Computed values

Si DB backed by three O atoms near the Si(110)/SiO2 interface, 4.3 Å into the amorphous SiO2 from interface 2, total charge 0, reaction: Si-H + H2O → Si-OH + H2; r2SCAN+rVV10 + transition-state theory with a kT/h prefactor (remark: one path at one site in one model; may include a change elsewhere in the stack; not checked against measurements); common logarithm of the zero-point-corrected back-reaction rate in s⁻¹ at 125 °C: -14.4; common logarithm of the zero-point-corrected back-reaction rate in s⁻¹ at 400 °C: -3.0
vacant O site near the interface of SiO2 on 4H-SiC (0001) and (000-1), 3.1 Å into the amorphous SiO2 from interface 1, the Si face, (0001), of 4H-SiC against SiO2, total charge 0, reaction: Si-Si + NH3 → Si-NH2 + H-Si; HSE06 + transition-state theory with a kT/h prefactor (remark: one path at one site in one model; the bonds that change differ from those named; an end point may not be fully relaxed; the products have a lower arrangement; not checked against measurements); common logarithm of the zero-point-corrected back-reaction rate in s⁻¹ at 125 °C: -11.5; common logarithm of the zero-point-corrected back-reaction rate in s⁻¹ at 400 °C: -1.3